[DD-r2SCANH with spin-orbit coupling] ZnK4As2 [R-3m]: computed band gap = 2.04 eV
[DFT (r2SCAN)] GaLiNa2 [Fm-3m]: computed band gap = 0.00 eV
[r2SCAN+rVV10] Cu3Ba2O4Cl2 [I4/mmm]: computed band gap = 0.26 eV
[r2SCAN+rVV10] Ca2NaN6 [I4/mmm]: computed band gap = 0.00 eV